formula & space group & method & remark & mixing energy relative to PbSn2ZnS4 and PbSn2ZnSe4 in the Cm structure [meV/atom] \\
\hline
ZnSn2PbSe3S & P1 & sX-LDA & doubtful: it includes the strain energy of another functional's geometry & 7.704 \\